| Compound | System | Functional | Result |
|---|---|---|---|
| TS2 (Si–Ge hydrolysis by H2O, SiGe model cluster SiH$_2$(GeH$_3$)-GeH$_3$, aqueous phase) | 3 further explicit waters, in pure water, associative path; at this point: Si-Ge breaks | ωB97M-V/SMD//B3LYP-D4 | Si–Ge(leaving group) Wiberg bond index 0.37; intrinsic atomic orbital (IAO) charge on the Si center 0.75 e; charge of the departing Ge atom in the intrinsic atomic orbital basis -0.26 e |
| first transition state of Si-Ge bond breaking in the aqueous etching of SiGe by HF (modeled with the SiH$_3$-GeH$_3$ cluster) | 3 further explicit waters, etchant at 1 mol/L, associative path; at this point: Si-F forms and 2 H transfers | ωB97M-V/SMD//B3LYP-D4 | Si–Ge(leaving group) Wiberg bond index 0.80; intrinsic atomic orbital (IAO) charge on the Si center 0.72 e; charge of the departing Ge atom in the intrinsic atomic orbital basis 0.03 e; Wiberg index of the developing Si···F bond 0.31 |
| intermediate in the aqueous oxidation of the Si-Ge bond of SiH3-GeH3 (a cluster model of SiGe) by HO2⁻ | 3 further explicit waters, etchant at 1 mol/L, multistep oxidation; at this point: adduct | ωB97M-V/SMD//B3LYP-D4 | Si–Ge(leaving group) Wiberg bond index 0.72; intrinsic atomic orbital (IAO) charge on the Si center 0.71 e; charge of the departing Ge atom in the intrinsic atomic orbital basis -0.02 e; bond order (Wiberg) of the new Si–O linkage 0.41 |